{"compound": "vanadium on W's site in free-standing monolayer WSi2N4", "method": "dielectric-dependent range-separated hybrid r²SCAN", "q at E_F = E_VBM + E_g/2 [e]": -1, "most positive thermodynamically stable charge [e]": 0.00, "minimum stable charge state [e]": -1}
{"compound": "Y_W + H adatom pair in a suspended 2H-WS₂ monolayer", "method": "rev-vdW-DF2", "q at E_F = E_VBM + E_g/2 [e]": -1}
{"compound": "an adatom of Cl on the S face on free-standing monolayer MoSSe (Janus 2H)", "method": "dielectric-dependent range-separated hybrid r²SCAN", "q at E_F = E_VBM + E_g/2 [e]": 0.00, "most positive thermodynamically stable charge [e]": 1, "minimum stable charge state [e]": -1}
{"compound": "interstitial B inside the layer in free-standing monolayer 1T-PtSe2", "method": "DFT-HSE06", "q at E_F = E_VBM + E_g/2 [e]": 0.00, "most positive thermodynamically stable charge [e]": 1, "minimum stable charge state [e]": -1}